DFT results

Calculations on the gas-phase reaction TaBr5 + N2H4 → Ta(NH2NH)Br4 + HBr with ωB97X-D3(BJ) yield a transition-state entropy at 298 K and 1 bar (relative to the separated reactants, singlet path, step 1 of 2) of -192.2 J/(mol K) and a zero-point contribution to the transition-state enthalpy (relative to the separated reactants, singlet path, step 1 of 2) of 7.0 kJ/mol.
With r2SCAN, we obtain for an O atom (bonded to 2 In and 2 Zn; 3.54 Å from the defect) at an O vacancy holding one H (charge -1; as H on metal; the missing O was bonded to 1 In, 1 Ga and 1 Zn; nearest metals In at 1.7 Å, Zn at 1.8 Å, Ga at 2.3 Å, In at 3.7 Å and In at 4.2 Å) in amorphous InGaZnO4 of low density (4.75 g/cm³) (remark: such values missed their lab check; a learned potential made the glass; metals trap two of the electrons, and in HSE06 such forms are almost never as stable as charge +1; the sign means little, as η is near 1) a quadrupole coupling C_Q of ¹⁷O of 1.93 MHz and a field-gradient asymmetry η of 0.91.
Calculations on the reaction O-InMe2* + O → O-InMe(CH2)* + OH (hydrogen abstraction by a radical; following O-H* + InMe3 → O-InMe2* + CH4; the grafted In is bonded to one O and one OH of the surface) on SiO2(101) (α-cristobalite, 4.9 single silanols/nm²) (lateral cell size 1.63 nm²) with RPBE//r2SCAN+rVV10 (remark: not checked against measurements) yield a reaction energy (from the separated reactants to the separated products) of -0.15 eV, a reaction energy (from the separated reactants to the adsorbed products, before desorption) of -0.31 eV and a desorption energy of the gaseous product of 0.17 eV.
Calculations on the gas-phase dissociation InMe2(CH2tBu)⁺ → InMe(CH2tBu) + CH3⁺ with ωB97M-V//ωB97X-D3(BJ) (remark: not checked against measurements) yield a dissociation energy at 0 K of 4.91 eV.
Calculations on an isolated pair of neutral Zr and Ru atoms (lowest electronic state found, head-on collision, by centre-of-mass energy) with scalar-relativistic ωB97M-V (remark: not checked against measurements) yield a distance of closest approach (at 1000 eV) of 0.670 Å and a distance of closest approach (at 3000 eV) of 0.4752 Å.
With rev-vdW-DF2, we obtain for the reaction Rh(CH2CHCHCH2)(Cp)* → Rh(Cp)* + CH2CHCHCH2* on Rh(111) (remark: this method missed its lab check; DFT didn't follow the whole path) an activation barrier from the adsorbed reactant of 0.64 eV and an energy of the transition state relative to the gas-phase reactant of -2.20 eV.
With r2SCAN on HSE06 geometries, we obtain for a Cr_Si center in beta-Si3N4 (space group P63/m, #176) (charge -2, spin 2, about Cs symmetry, nucleus: Si with 4 N at 1.66 to 1.75 Å, 3.01 Å from the atom with the most spin, mean of 2 alike) a net spin on the atom (in its Voronoi cell) of 0.013 electrons.
Calculations on the recoil ejection of Cl from the surface of surface obtained by adding 4.8 Cl atoms per nm² to bare Al(111) (chlorine at the very top of the slab, attached through 1 Cl–Al bond, recoiling perpendicularly outward, 0 K, 0.83 nm² cell) with r2SCAN yield a length of its Cl-Al bond to the surface (before the kick) of 2.08 Å, a Bader charge of the kicked Cl (before the kick) of -0.79 e and a mean Bader charge of the Al bonded to it (before the kick) of 2.38 e.
With optB88-vdW//rev-vdW-DF2, we obtain for Co/Si-terminated CoSi2(110) with adsorbed CH (remark: the same calculation in rev-vdW-DF2 missed its lab check) a formation energy (against CH4(g) and H2(g)) of 1.07 eV.
Calculations on the gas-phase dissociation SiHMeCl → SiHCl + CH3 with B2GP-PLYP-D3(BJ)//ωB97X-D3(BJ) (remark: not checked against measurements) yield a bond dissociation energy at 0 K of 2.47 eV.
With r2SCAN on r2SCAN+rVV10 geometries, we obtain for a surface Mo atom (bonded to 10 Mo, and to Al of the adsorbate; level with the adsorbate-free surface's top heavy atom; one of 2 alike) beside the adsorbed product of the step AlMe2* → AlMe* + Me* (earlier: AlMe3 monomer dissociates at its bond to Me) on Mo(110) (clean surface) (areal coverage of 0.89 per square nanometer) (remark: the product may have lower forms) a Bader charge of Mo (ground state) of -0.41 e, a Bader charge of Mo (with the core hole, counting its charge) of -0.87 e and a range of the initial-state Mo 3d5/2 shifts over the like atoms (highest less lowest) of 0.25 eV.
With r2SCAN+rVV10 on rescaled PBEsol geometries, we obtain for the step edge parallel to [0001] between (10-10) terraces of Ru (space group P63/mmc, #194) (vicinal surface: (6-1-50), unreconstructed, step height: one layer, terrace width: 14.8 Å, terrace termination: short d12, edge termination: 2nd lowest PBEsol energy, min. CN: 5 (Ru)) (remark: run without spin, though a magnetic state lies lower; such dipoles came out smaller than the few measured ones) a step dipole moment per period (positive if it lowers the work function) of 0.455 D.
Calculations on polar o-Hf0.5Zr0.5O2 co-doped on the cation sublattice with Y (12.5%) and Ta (12.5%) (0 GPa, Hf12Zr12Y4Ta4O64 quasirandom supercell, single configuration, single domain, 1-axis on the long axis, 3-axis on the polarization vector as defined from cubic fluorite) with LDA (remark: not checked against measurements) yield a piezoelectric constant e33 of -1.73 C/m², a piezoelectric constant e31 of -1.38 C/m², a piezoelectric constant e32 of -1.51 C/m², a piezoelectric constant e15 of -0.18 C/m² and a piezoelectric constant e24 of 0.77 C/m².
With DD-PBE0 on HSE06 geometries, we obtain for Mg_Hf-N_O in baddeleyite-type HfO2 (charge +2, spin 1/2, on the O site with 3 Hf at a mean 2.08 Å, about C1 symmetry, nucleus: Mg with 4 O at 1.93 to 2.02 Å and 1 N at 2.03 Å, part of the defect, 2.03 Å from the atom with the most spin) a quadrupole coupling eQVzz/h of ²⁵Mg of 13.6 MHz and a net spin on the atom (in its Voronoi cell) of 0.024 electrons.
Calculations on the product complex for the gas-phase ligand-exchange reaction RhCl3 + Al(CH3)3 → Rh(CH3)Cl2 + Al(CH3)2Cl (spin-zero state) with ωB97M-V//ωB97X-D3(BJ) (remark: not checked against measurements; a ground state's spin is unsure) yield an enthalpy at 298 K relative to the separated reactants of -351.5 kJ/mol.
With optB88-vdW//rev-vdW-DF2, we obtain for the elementary step CH2CC* → CH2* + C2* on Si-terminated RhSi(011) in the MnP structure (b < a < c setting) (remark: not checked against measurements) a reaction energy (each species adsorbed separately) of 0.65 eV.